Computed values

Q: What does RPBE//rev-vdW-DF2 give for the reaction RuOF4(g) + 4/3 BH3(g) → Ru(s) + 4/3 BF3(g) + H2(g) + H2O(g) (remark: this method missed its lab check, putting depositions too far uphill)?
A: The reaction energy from total electronic energies is -9.65 eV, the Δ$_r$G at 200 °C, p$_i$ = 1 bar for every gas is -10.04 eV, the Δ$_r$G at 300 °C, p$_i$ = 1 bar for every gas is -10.15 eV and the Δ$_r$G at 400 °C, p$_i$ = 1 bar for every gas is -10.25 eV.

Task: estimate the rev-vdW-DF2 result for the decomposition reaction MoI$_4$(g) → Mo(s) + 2I2(g) (remark: this method missed its lab check, putting depositions too far uphill).
Answer: reaction energy from total electronic energies 0.98 eV, Δ$_r$G at 200 °C, p$_i$ = 1 bar for every gas 0.48 eV, Δ$_r$G at 300 °C, p$_i$ = 1 bar for every gas 0.39 eV and Δ$_r$G at 400 °C, p$_i$ = 1 bar for every gas 0.29 eV